Simulation summary

1. rhombohedral lanthanum orthoferrite(112̄0) surface [R3̄c], slab thickness = 10.9 Å: HISS net magnetic moment 0.8 μB/atom